bare Ru(0001) slab, surface Ru atom (bonded to H and 9 Ru, and to Se of the adsorbate; 0.1 Å above the adsorbate-free surface's top heavy atom; one of 2 alike) beside reacted H2Se (split into Se (on Ru) and 2 × H (on Ru)), coverage 0.99 × 10¹⁴ cm⁻² / r2SCAN+rVV10 (remark: other products may be lower) / bond length Ru-H 1.83 Å / shortest bond length Ru-Ru 2.62 Å / longest bond length Ru-Ru 2.77 Å / bond length Ru-Se (to the adsorbate) 2.45 Å